First-principles data

HSE06 predicts that Hf2SiGeO8 (#119) (remark: doubtful: it includes the strain energy of another functional's geometry) has a mixing enthalpy with respect to I41/amd HfSiO4 and I41/amd HfGeO4 of 5.944 meV per atom.